Relaxed structures from a DFT study of interstitial H near the interface of Si3N4 on Si(111)

They can include metastable forms and reference structures, such as a clean host or a free molecule. Learned potentials proposed many of the starting structures, and made any amorphous part.

A periodic cell (H26N83Si172, net moment 1 μB), relaxed in HSE06:
281
Lattice="11.5491 0 0 0 13.3358 0 -0.9832 0.6514 26.3475" pbc="T T T"
Si 7.434 6.487 0.448
Si 11.146 6.644 0.427
Si 1.617 3.382 0.499
Si 3.611 6.908 0.567
Si 1.782 10.162 0.644
Si 11.229 0.313 0.733
Si 5.281 3.586 0.704
Si 5.69 10.2 0.714
Si 3.491 0.176 0.779
Si 9.325 10.217 0.935
Si 9.344 3.376 0.996
Si 11.31 8.928 1.131
Si 7.499 0.169 1.156
Si 1.644 5.675 1.194
Si 7.473 8.839 1.387
Si 3.685 9.09 1.447
Si 5.444 5.752 1.525
Si 1.567 12.382 1.493
Si 3.488 2.375 1.578
Si 7.261 2.467 1.61
Si 9.328 5.655 1.585
Si 5.47 12.395 1.555
Si 11.328 2.412 1.721
Si 9.454 12.407 1.808
Si 11.309 8.581 3.502
Si 1.69 5.658 3.667
Si 7.453 8.993 3.785
Si 3.626 9.066 3.806
Si 3.586 2.417 3.922
Si 7.352 2.438 3.946
Si 9.327 5.671 3.923
Si 5.511 5.781 3.888
Si 5.485 12.401 3.896
Si 1.688 12.486 3.864
Si 11.304 2.397 4.031
H 11.291 10.159 4.136
Si 9.382 12.485 4.09
Si 1.723 7.854 4.527
Si 3.594 4.63 4.644
Si 9.362 7.891 4.608
Si 3.568 11.276 4.623
Si 7.43 11.255 4.61
Si 5.482 1.275 4.719
Si 7.385 4.624 4.719
Si 11.316 4.639 4.653
Si 5.522 7.984 4.674
Si 1.694 1.321 4.757
Si 9.302 1.372 4.758
Si 11.351 11.607 4.867
Si 1.682 7.927 6.925
Si -0.257 4.619 7.02
Si 3.591 4.62 7.028
Si 5.514 7.976 7.027
Si 9.39 7.958 6.975
Si 3.591 11.294 6.965
Si 7.41 11.297 6.983
Si 1.68 1.296 7.104
Si 5.51 1.305 7.067
Si 9.33 1.309 7.108
Si 7.438 4.636 7.062
Si -0.232 11.344 7.146
Si 1.694 10.159 7.727
Si 9.348 10.193 7.717
Si -0.236 6.837 7.763
Si 3.599 6.832 7.8
Si 7.438 6.865 7.787
Si 5.497 10.202 7.807
Si 3.608 13.489 7.811
Si -0.266 0.242 7.904
Si 1.656 3.533 7.862
Si 5.53 3.53 7.873
Si 9.354 3.521 7.877
Si 7.403 13.507 7.878
Si 9.348 10.192 10.042
Si -0.234 6.83 10.112
Si 7.415 6.846 10.138
Si 1.688 10.192 10.051
Si 3.627 13.478 10.143
Si 1.643 3.537 10.24
Si 3.623 6.801 10.172
Si 5.493 10.203 10.17
Si -0.258 0.258 10.262
Si 5.566 3.522 10.257
Si 9.343 3.495 10.255
Si 7.397 13.496 10.27
Si -0.256 9.089 10.72
Si 3.607 2.373 10.844
Si 3.556 9.038 10.846
Si 7.441 9.079 10.845
Si 9.351 5.755 10.877
Si 1.688 12.41 10.889
Si 9.371 12.382 10.892
Si 1.682 5.771 11.02
Si 5.547 5.738 11.109
Si 5.468 12.375 11.122
Si 7.443 2.36 11.174
Si -0.282 2.476 11.156
Si -0.284 9.089 13.008
Si 3.601 2.364 13.141
Si 9.35 5.814 13.197
Si 3.469 9.052 13.158
Si 7.392 9.091 13.163
Si 9.377 12.353 13.214
Si 1.666 12.461 13.224
Si 1.769 5.813 13.41
Si 7.466 2.311 13.647
Si -0.303 2.59 13.584
Si 5.593 5.744 13.555
Si 5.392 12.328 13.557
Si 9.358 8.054 13.882
Si -0.204 11.261 13.896
Si 1.663 1.376 14.042
Si 5.428 8.099 14.006
Si 7.442 11.259 14.021
Si 3.64 4.49 14.098
Si 1.519 8.069 14.082
Si -0.262 5.044 14.216
Si 3.38 11.127 14.182
Si 9.531 1.071 14.307
Si 5.314 1.223 14.345
Si 7.632 4.657 14.343
H 7.622 11.059 15.491
N 9.67 8.226 15.599
N 5.379 8.703 15.628
N 0.143 11.226 15.633
N 1.96 1.453 15.747
N 3.535 3.883 15.699
H 7.107 2.127 15.804
N -0.556 5.876 15.827
N 1.026 8.435 15.8
N 2.994 10.455 15.82
N 9.836 13.58 15.863
N 8.091 4.795 16.036
H 9.363 9.119 15.971
N 4.783 1.24 16.074
H 6.132 8.361 16.219
Si 3.346 2.246 16.315
Si -0.434 7.619 16.316
Si 1.321 10.109 16.325
H 1.534 0.787 16.393
Si 9.711 5.008 16.648
Si 4.295 9.573 16.634
H -0.296 3.188 16.681
Si -0.592 12.396 16.668
N 7.168 2.232 16.814
N 10.28 3.392 16.866
Si 8.755 13.361 17.204
Si 7.111 3.927 17.264
Si 4.034 4.39 17.288
N 7.036 13.007 17.28
Si 5.944 1.149 17.383
N 5.639 4.599 17.513
H 3.233 7.623 17.518
H 8.183 7.892 17.54
H 3.512 12.416 17.584
H 2.009 5.433 17.677
N 5.214 10.567 17.689
N 9.66 11.906 17.669
N 0.642 13.053 17.739
N 3.659 8.502 17.798
N 3.263 2.874 17.897
N 2.947 5.528 18.045
N 10.838 8.157 18.047
N 0.987 10.4 18.026
Si 6.607 11.501 18.048
H 0.296 0.544 18.217
N 9.561 5.815 18.163
Si 9.645 2.708 18.292
N 9.384 1.035 18.44
Si 9.271 7.441 18.399
N 7.845 10.357 18.535
N 3.215 12.15 18.515
N 8.176 3.607 18.644
Si 1.549 11.933 18.715
H 10.027 5.368 18.943
N 5.131 1.427 19.021
Si 0.083 9.337 19.041
Si 9.237 11.211 19.141
H 0.144 3.512 19.165
Si 4.447 11.15 19.186
Si 4.436 8.378 19.306
N -0.596 2.879 19.437
N 6.127 8.108 19.378
H 7.328 1.079 19.547
Si 3.766 2.553 19.458
N 5.882 12.058 19.493
Si 7.342 9.248 19.682
Si 3.083 5.573 19.754
Si 8.686 0.662 19.947
H 1.64 1.744 19.93
N 8.473 7.777 19.997
N 10.34 10.153 20.007
Si 7.79 4.166 20.178
N 3.707 7.123 20.157
Si 5.579 13.577 20.174
N 4.068 4.156 20.277
N 6.612 5.407 20.3
N 4.121 9.808 20.272
N 8.587 12.323 20.316
N 1.18 8.994 20.354
N 1.505 11.96 20.448
N 2.446 1.976 20.502
N 1.53 6.099 20.539
Si 6.831 7.008 20.476
Si 2.2 7.683 20.834
H 9.078 7.881 20.816
N 9.285 4.508 20.934
Si 10.374 3.145 21.008
N 9.171 1.806 21.16
N 6.772 3.228 21.233
Si 5.509 4.406 21.227
N 7.2 9.928 21.218
N 4.369 12.954 21.27
Si 1.358 10.479 21.371
N 6.572 0.644 21.569
Si 2.765 12.506 21.623
Si 7.733 11.543 21.711
N 0.329 3.906 21.79
Si 10.206 10.099 21.782
Si 0.657 5.566 21.899
Si 7.611 1.952 21.975
Si 3.761 9.64 22.037
N 6.533 7.348 22.148
Si 2.081 1.955 22.215
N 2.736 10.929 22.339
N 2.713 8.257 22.383
Si 9.43 5.027 22.521
N 10.701 6.205 22.503
Si 6.6 8.97 22.547
N 0.142 10.432 22.516
N 9.115 11.164 22.599
Si 5.488 13.134 22.574
N 9.604 8.697 22.758
N 2.429 13.672 22.775
N 5.189 4.977 22.872
N 6.526 11.883 23.004
H 2.581 5.469 23.131
N 5.075 9.543 23.066
N 0.609 1.921 23.197
N 3.338 2.687 23.258
N 8.05 5.484 23.312
N 1.664 5.879 23.289
N 9.954 3.608 23.408
Si 6.46 6.101 23.386
Si 0.102 3.523 23.495
Si 10.474 7.465 23.64
N 7.815 1.893 23.672
Si 1.956 7.537 23.778
Si 8.898 9.921 23.787
Si 3.302 1.073 24.035
Si 4.401 3.845 24.007
N 4.967 13.902 24.017
N 0.408 8.205 24.134
N 7.283 9.531 24.081
Si 5.94 10.649 24.069
Si 0.181 9.941 24.171
Si 6.362 1.519 24.567
Si 9.128 2.659 24.589
Si 0.596 1.712 24.905
N 5.607 2.977 24.882
N 10.164 10.183 24.908
Si 8.352 5.676 24.992
H 3.881 7.982 24.962
H 2.022 11.186 24.953
N 6.739 6.439 25.147
N 9.686 6.832 25.104
N 0.635 3.486 25.168
H 6.29 3.649 25.225
N 2.949 7.641 25.172
H 4.95 12.248 25.221
H 3.384 5.564 25.324
N 1.129 10.825 25.259
H 10.129 11.13 25.266
N 2.167 0.991 25.391
N 10.359 1.466 25.356
N 3.885 4.687 25.395
N 5.06 11.246 25.38
N 8.535 4.018 25.596
H 7.668 13.316 25.61
N 7.073 0.755 25.87
H 8.129 11.279 25.853

A periodic cell (H26N83Si172, charge -1), relaxed in HSE06:
281
Lattice="11.5491 0 0 0 13.3358 0 -0.9832 0.6514 26.3475" pbc="T T T"
Si 1.616 3.39 0.5
Si 7.442 6.507 0.459
Si 11.146 6.687 0.472
Si 3.617 6.923 0.571
Si 11.232 0.31 0.731
Si 5.288 3.601 0.71
Si 1.784 10.184 0.66
Si 5.695 10.207 0.718
Si 3.499 0.189 0.772
Si 9.327 10.234 0.942
Si 9.356 3.384 0.994
Si 7.496 0.182 1.152
Si 1.645 5.689 1.193
Si 11.324 8.995 1.288
Si 7.478 8.849 1.404
Si 5.451 5.764 1.531
Si 3.688 9.101 1.457
Si 1.585 12.4 1.495
Si 3.492 2.386 1.574
Si 7.271 2.477 1.61
Si 9.332 5.659 1.595
Si 5.469 12.407 1.55
Si 11.333 2.408 1.721
Si 9.44 12.424 1.815
Si 1.674 5.697 3.676
Si 11.329 9.024 3.735
Si 7.454 8.989 3.807
Si 3.639 9.061 3.821
Si 3.561 2.396 3.92
Si 7.39 2.428 3.95
Si 9.356 5.747 3.934
Si 5.518 5.755 3.894
Si 1.623 12.397 3.866
Si 5.497 12.405 3.889
Si 11.314 2.392 4.032
Si 9.431 12.398 4.098
Si 1.695 7.912 4.538
Si 3.572 4.626 4.636
Si 3.574 11.283 4.606
Si 7.434 11.251 4.613
Si 1.677 1.258 4.744
Si 5.487 1.286 4.707
Si 9.336 1.314 4.748
Si 7.429 4.635 4.711
Si 11.313 4.64 4.651
Si 5.528 7.961 4.678
Si 9.401 7.992 4.663
Si 11.323 11.212 4.706
H 9.41 10.102 5.657
Si 1.686 7.912 6.936
Si -0.245 4.597 7.019
Si 3.593 4.617 7.024
Si 9.374 7.861 7.016
Si 5.526 7.963 7.035
Si -0.184 11.315 7.037
Si 3.596 11.267 6.952
Si 7.379 11.312 6.98
Si 1.692 1.283 7.09
Si 5.506 1.289 7.059
Si 9.341 1.281 7.1
Si 7.437 4.601 7.056
Si 9.365 10.163 7.401
Si 1.702 10.147 7.726
Si 1.668 3.515 7.849
Si -0.227 6.799 7.778
Si 3.606 6.824 7.802
Si 7.423 6.81 7.813
Si 5.499 10.196 7.809
Si 3.61 13.462 7.798
Si -0.244 0.201 7.857
Si 5.524 3.507 7.86
Si 9.362 3.495 7.865
Si 7.397 13.501 7.879
Si 9.343 10.19 9.859
Si 1.682 10.172 10.047
Si -0.229 6.827 10.12
Si 3.63 13.463 10.132
Si 1.646 3.522 10.229
Si 5.57 3.512 10.249
Si 9.347 3.481 10.244
Si 3.626 6.787 10.174
Si 7.412 6.838 10.155
Si 5.501 10.182 10.169
Si -0.262 13.553 10.223
Si 7.41 13.483 10.268
Si -0.294 9.101 10.685
Si 3.611 2.36 10.835
Si 3.557 9.026 10.84
Si 7.482 9.089 10.809
Si 9.355 5.742 10.87
Si 9.375 12.328 10.856
Si 1.69 12.392 10.873
Si 1.682 5.757 11.017
Si -0.28 2.443 11.125
Si 5.549 5.726 11.115
Si 5.474 12.362 11.109
Si 7.447 2.348 11.166
Si -0.285 9.085 12.979
Si 3.608 2.36 13.134
Si 7.402 9.088 13.13
Si 9.353 5.808 13.19
Si 3.473 9.043 13.15
Si 9.384 12.343 13.181
Si 1.67 12.453 13.211
Si 1.773 5.806 13.405
Si 5.4 12.322 13.545
Si 7.473 2.305 13.64
Si -0.296 2.572 13.56
Si 5.597 5.74 13.557
Si 9.363 8.052 13.869
Si -0.202 11.252 13.882
Si 1.671 1.368 14.032
Si 5.44 8.102 13.994
Si 7.452 11.251 14.005
Si 3.646 4.487 14.094
Si 1.517 8.067 14.064
Si -0.259 5.036 14.206
Si 3.386 11.121 14.169
Si 9.537 1.056 14.288
Si 5.321 1.218 14.337
Si 7.637 4.653 14.34
H 7.635 11.055 15.476
N 9.671 8.222 15.591
N 5.395 8.72 15.614
N 0.144 11.221 15.624
N 1.967 1.451 15.74
N 3.541 3.882 15.697
H 7.118 2.133 15.804
N -0.551 5.874 15.822
N 1.028 8.434 15.789
N 3 10.454 15.813
N 9.843 13.579 15.855
N 8.095 4.795 16.036
H 9.371 9.12 15.956
N 4.79 1.238 16.071
H 6.165 8.403 16.197
Si 3.352 2.244 16.31
Si -0.431 7.619 16.304
Si 1.326 10.106 16.314
H 1.541 0.785 16.386
Si 9.716 5.011 16.644
Si 4.305 9.577 16.622
H -0.292 3.188 16.674
Si -0.588 12.393 16.656
N 7.174 2.236 16.815
N 10.289 3.398 16.873
Si 8.766 13.366 17.198
Si 7.117 3.93 17.264
Si 4.039 4.389 17.285
N 7.045 13.011 17.276
Si 5.95 1.151 17.378
N 5.644 4.598 17.517
H 3.243 7.627 17.509
H 8.186 7.899 17.538
H 3.517 12.418 17.575
H 2.013 5.435 17.673
N 5.223 10.571 17.682
N 9.668 11.911 17.667
N 0.648 13.05 17.728
N 3.673 8.504 17.788
N 3.267 2.873 17.894
N 2.951 5.527 18.043
N 10.843 8.161 18.041
N 0.996 10.399 18.018
Si 6.616 11.505 18.041
H 0.301 0.541 18.206
N 9.563 5.82 18.159
Si 9.654 2.715 18.297
N 9.393 1.04 18.437
Si 9.277 7.447 18.393
N 7.853 10.362 18.532
N 3.221 12.153 18.507
N 8.183 3.611 18.647
Si 1.555 11.932 18.706
H 10.031 5.376 18.939
N 5.138 1.432 19.018
Si 0.09 9.34 19.035
Si 9.245 11.217 19.139
H 0.146 3.52 19.177
Si 4.454 11.155 19.177
Si 4.443 8.382 19.299
N -0.593 2.887 19.45
N 6.134 8.113 19.377
H 7.333 1.083 19.54
Si 3.773 2.558 19.454
N 5.888 12.064 19.485
Si 7.35 9.253 19.678
Si 3.088 5.578 19.752
Si 8.69 0.668 19.943
H 1.646 1.754 19.926
N 8.481 7.783 19.994
N 10.349 10.157 20.004
N 3.712 7.129 20.149
Si 7.798 4.174 20.18
Si 5.586 13.581 20.169
N 4.075 4.163 20.276
N 6.619 5.415 20.299
N 4.127 9.813 20.263
N 8.594 12.329 20.314
N 1.186 9 20.351
N 1.511 11.964 20.441
N 2.452 1.985 20.498
N 1.536 6.107 20.542
Si 6.839 7.015 20.477
Si 2.207 7.69 20.832
H 9.085 7.89 20.814
N 9.291 4.523 20.939
Si 10.376 3.154 21.023
N 9.172 1.813 21.157
N 6.778 3.236 21.234
Si 5.516 4.415 21.229
N 7.206 9.934 21.213
N 4.376 12.957 21.264
Si 1.364 10.485 21.369
N 6.576 0.652 21.564
Si 2.771 12.513 21.615
Si 7.743 11.546 21.71
N 0.342 3.916 21.793
Si 10.216 10.1 21.782
Si 0.672 5.575 21.91
Si 7.615 1.958 21.974
Si 3.77 9.65 22.03
N 6.54 7.354 22.148
Si 2.085 1.965 22.212
N 2.744 10.937 22.331
N 2.726 8.266 22.377
Si 9.438 5.038 22.528
N -0.832 6.206 22.529
Si 6.606 8.977 22.544
N 0.151 10.437 22.516
N 9.123 11.165 22.595
Si 5.494 13.139 22.569
N 9.615 8.697 22.753
N 2.436 13.681 22.766
N 5.202 4.987 22.874
N 6.534 11.89 22.999
H 2.609 5.486 23.12
N 5.083 9.554 23.059
N 0.613 1.925 23.193
N 3.344 2.696 23.252
N 8.071 5.512 23.327
N 1.691 5.89 23.288
N 9.956 3.601 23.39
Si 6.473 6.112 23.396
Si 0.107 3.525 23.494
N 7.818 1.899 23.669
Si 10.486 7.478 23.657
Si 1.975 7.548 23.778
Si 8.908 9.922 23.785
Si 3.307 1.081 24.03
Si 4.407 3.853 24.008
N 4.971 13.909 24.009
N 0.428 8.211 24.129
N 7.29 9.537 24.073
Si 5.949 10.656 24.068
Si 0.188 9.946 24.177
Si 6.366 1.524 24.564
Si 9.134 2.666 24.587
Si 0.598 1.716 24.904
N 5.611 2.981 24.878
N 10.169 10.155 24.902
Si 8.366 5.703 25.013
H 3.897 7.994 24.97
H 2.017 11.198 24.967
N 9.692 6.876 25.134
N 0.636 3.494 25.164
H 6.29 3.653 25.231
N 6.745 6.452 25.154
N 2.964 7.653 25.173
H 4.96 12.252 25.223
N 10.361 1.473 25.349
H 3.394 5.573 25.324
N 1.126 10.83 25.269
H 10.127 11.062 25.345
N 2.172 1 25.381
N 3.892 4.694 25.395
N 5.068 11.25 25.378
N 8.555 4.033 25.591
H 7.681 13.327 25.614
H 8.156 11.267 25.848
N 7.076 0.761 25.866
